Simulation summary

We ran r2SCAN+rVV10 on Br2 Cl4 Pu1 in C2/m and found that its site moments (Pu) is 3.93 μB.